PBE+D3(BJ) predicts that NbWMo2S8 (space group P3m1) has a density of states N(E) averaged over approximately EF ± 0.4 eV of 0.188 states/eV per atom.
r2SCAN predicts that ordered Mg₀.₂₅Cd₀.₂₅Zn₀.₃₇₅Hg₀.₁₂₅Te (space group No. 8) has a ΔEf of -0.63 eV atom⁻¹.
PBEsol predicts that cadmium-site copper in CdMgO₃Zn (space group No. 11) (1 in every 4 substituted) has a total spin magnetic moment of the cell of 0.999 μB and a largest atomic spin magnetic moment of 0.543 μB.
LDA gives a sheet of Mo4Te3SSe4 (remark: doubtful: it includes the strain energy of another functional's geometry) an alloy formation energy referenced to the corresponding MoSSe and MoTeSe sheets of 4.930 meV/atom.
PBE gives M'-yttrium tantalate(010) surface (thickness t = 5.5 Å) a mean nearest-neighbour (NN) spacing of 1.954 Å, a slab thickness d between the centres of the outermost atoms of 4.563 Å and a minimum interatomic distance of 1.847 Å.
LDA predicts that KNi₂Se₂ (space group No. 139) has a density of states N(E) averaged over approximately EF ± 0.2 eV of 1.127 states/eV per atom.
r2SCAN+D3(BJ) predicts that monoclinic germanium arsenide has a cell volume per atom of 23.3 Å3/atom.
LDA (VWN) predicts that a sheet of TiZrPTe2 (space group R3m) (2 layers) has a density of states N(E) averaged over approximately EF ± 0.2 eV of 0.483 states/eV per atom.
PBE gives C₂TlV (space group No. 160) a cell volume per atom of 14.8 Å3/atom.
PBEsol gives body-centered cubic strontium(110) surface (thickness t = 13.2 Å) a surface energy γ of 0.40 J/m^2.
PBE gives wurtzite aluminum phosphide (space group No. 186) a cell length a of 3.888 Å and a unit-cell parameter c of 6.375 Å.
vdW-DF-cx predicts that a two-dimensional (2D) nanosheet of I₂La₂Te (space group No. 166) (2 layers thick) has a density of states N(E) averaged over approximately EF ± 0.2 eV of 0.476 states/eV per atom.
PBE gives the (110) surface of HfZrC2 (space group P4/mmm) (9.3 Å film) (remark: doubtful: the k-mesh, or the interpolation on it, may be too coarse) a density of states N(E) averaged over approximately EF ± 0.2 eV of 0.145 states/eV per atom.
PBEsol gives GeSiW (space group No. 107) a cell length a of 3.256 Å and a unit-cell parameter c of 8.006 Å.
r2SCAN gives the (001) surface of K (space group Im-3m) (15.6 Å film) a workfunction of 2.17 eV. As measured, K (Im-3m) has a work function of 2.25 eV (mean of literature values).
PBEsol predicts that As₂Ga₃P(010) surface (space group No. 44) (thickness t = 11.8 Å) has a conduction band minimum below the vacuum level of 4.11 eV.